{"compound": "Ir(hfac)* + O* to Ir* + CF₃C(O)₂CHC(CF₃)O* on iridium(100)", "system": "hfac: hexafluoroacetylacetonate", "method": "RPBE//rev-vdW-DF2", "remark": "only an estimate, as no saddle converged", "activation barrier from reactants adsorbed at infinite separation [eV]": 1.12}